Relaxed structures from a DFT study of the gas-phase protolysis WF6 + PH3 → W(PH2)F5 + HF

They can include metastable forms and fragments. Learned potentials proposed many of the starting structures.

A free molecule (5 F, 2 H, 1 P and 1 W atoms, singlet), relaxed in ωB97X-D3(BJ):
9
pbc="F F F"
W -0.013 0.706 0.228
F 0.258 0.856 -1.603
F -1.552 1.692 0.026
F 1.5 -0.045 0.983
F 1.063 2.226 0.274
F -0.846 0.142 1.771
P -0.64 -1.508 -0.634
H -0.226 -2.321 0.446
H 0.456 -1.747 -1.49
